r2SCAN gives CaMg<sub>2</sub>Se<sub>3</sub> (No. 71) a field gradient Vzz (Ca) of -1.03 ×10²¹ V/m², a field gradient's asymmetry (Ca) of 0.48, a quadrupole coupling size (Ca) of 1.01 MHz, a highest NQR line (Ca) of 0.212 MHz, a field gradient Vzz (Mg) of 0.54 ×10²¹ V/m² and a field gradient's asymmetry (Mg) of 0.31.
r2SCAN predicts that Pd<sub>9</sub>SbSi<sub>2</sub> (No. 123) has a field gradient Vzz (Si) of -0.31 ×10²¹ V/m², a field gradient's asymmetry (Si) of 0.00, a field gradient Vzz (Sb) of 4.89 ×10²¹ V/m², a field gradient's asymmetry (Sb) of 0.00, a quadrupole coupling size (Sb) of 64.2 MHz and a highest NQR line (Sb) of 19.3 MHz.
r2SCAN predicts that AmNaO<sub>8</sub>W<sub>2</sub> (No. 82) has a field gradient Vzz (Na) of -0.33 ×10²¹ V/m², a field gradient's asymmetry (Na) of 0.00, a quadrupole coupling size (Na) of 0.821 MHz and a highest NQR line (Na) of 0.411 MHz.
r2SCAN predicts that YRhIrB2 (I-4m2) has a field gradient Vzz (Y) of -9.65 ×10²¹ V/m², a field gradient's asymmetry (Y) of 0.00, a field gradient Vzz (Rh) of 7.76 ×10²¹ V/m², a field gradient's asymmetry (Rh) of 0.00, a field gradient Vzz (B) of 0.90 ×10²¹ V/m² and a field gradient's asymmetry (B) of 0.35.
r2SCAN gives GeNi<sub>2</sub>Y (No. 194) a field gradient Vzz (Y) of -5.60 ×10²¹ V/m², a field gradient's asymmetry (Y) of 0.00, a field gradient Vzz (Ni) of 1.56 ×10²¹ V/m², a field gradient's asymmetry (Ni) of 0.00, a quadrupole coupling size (Ni) of 6.13 MHz and a highest NQR line (Ni) of 3.06 MHz.
r2SCAN gives RhScZr<sub>4</sub> (No. 12) a field gradient Vzz (Sc) of -1.16 ×10²¹ V/m², a field gradient's asymmetry (Sc) of 0.22, a quadrupole coupling size (Sc) of 6.17 MHz, a highest NQR line (Sc) of 1.32 MHz, a field gradient Vzz (Rh) of 6.38 ×10²¹ V/m² and a field gradient's asymmetry (Rh) of 0.40.
r2SCAN+rVV10 predicts that C<sub>12</sub>H<sub>12</sub>F<sub>6</sub>N<sub>4</sub>Si (No. 2) has a field gradient Vzz (Si) of 1.50 ×10²¹ V/m² and a field gradient's asymmetry (Si) of 0.10.
r2SCAN+rVV10 gives tetragonal RbKGeI4 (I4mm) a field gradient Vzz (Rb) of -1.03 ×10²¹ V/m², a field gradient's asymmetry (Rb) of 0.00, a quadrupole coupling size (Rb) of 3.31 MHz, a highest NQR line (Rb) of 1.66 MHz, a field gradient Vzz (K) of -0.67 ×10²¹ V/m² and a field gradient's asymmetry (K) of 0.00.
r2SCAN gives IrSnY (No. 189) a field gradient Vzz (Y) of -2.72 ×10²¹ V/m², a field gradient's asymmetry (Y) of 0.98, a field gradient Vzz (Sn) of -3.59 ×10²¹ V/m² and a field gradient's asymmetry (Sn) of 0.72.
r2SCAN+rVV10 predicts that ordered CdGeAs<sub>1.5</sub>P<sub>0.5</sub> (No. 5) has a field gradient Vzz (Cd) of 5.13 ×10²¹ V/m², a field gradient's asymmetry (Cd) of 0.45, a field gradient Vzz (Ge) of 0.52 ×10²¹ V/m², a field gradient's asymmetry (Ge) of 0.24, a quadrupole coupling size (Ge) of 2.49 MHz and a highest NQR line (Ge) of 0.412 MHz.
r2SCAN predicts that AgF<sub>5</sub>InLi (No. 15) has a field gradient Vzz (Li) of 0.05 ×10²¹ V/m², a field gradient's asymmetry (Li) of 0.10, a quadrupole coupling size (Li) of 0.048 MHz, a highest NQR line (Li) of 0.024 MHz, a field gradient Vzz (Ag) of 9.50 ×10²¹ V/m² and a field gradient's asymmetry (Ag) of 0.28.
r2SCAN+rVV10 gives CuTe<sub>3</sub>TlZr (No. 11) a field gradient Vzz (Tl) of 7.53 ×10²¹ V/m², a field gradient's asymmetry (Tl) of 0.14, a field gradient Vzz (Cu) of 1.85 ×10²¹ V/m², a field gradient's asymmetry (Cu) of 0.07, a quadrupole coupling size (Cu) of 9.85 MHz and a highest NQR line (Cu) of 4.93 MHz.
r2SCAN gives Sc2CuIn3 (Pmm2) a field gradient Vzz (Cu) of 3.87 ×10²¹ V/m², a field gradient's asymmetry (Cu) of 0.25, a quadrupole coupling size (Cu) of 20.6 MHz and a highest NQR line (Cu) of 10.4 MHz.
r2SCAN+rVV10 predicts that Bi<sub>2</sub>Cl<sub>7</sub>Tl (No. 2) has a field gradient Vzz (Tl) of 3.29 ×10²¹ V/m² and a field gradient's asymmetry (Tl) of 0.95.
r2SCAN+rVV10 predicts that Cl<sub>6</sub>Fr<sub>2</sub>KLu (No. 225) has a field gradient Vzz (Fr) of 0.00 ×10²¹ V/m², a field gradient Vzz (K) of 0.00 ×10²¹ V/m², a field gradient Vzz (Lu) of 0.00 ×10²¹ V/m², a field gradient Vzz (Cl) of 3.13 ×10²¹ V/m², a field gradient's asymmetry (Cl) of 0.00 and a quadrupole coupling size (Cl) of 6.18 MHz.
r2SCAN gives La4CoBi (C2/c) a field gradient Vzz (Co) of 11.3 ×10²¹ V/m², a field gradient's asymmetry (Co) of 0.26, a quadrupole coupling size (Co) of 115 MHz, a highest NQR line (Co) of 24.4 MHz, a field gradient Vzz (Bi) of -10.1 ×10²¹ V/m² and a field gradient's asymmetry (Bi) of 0.44.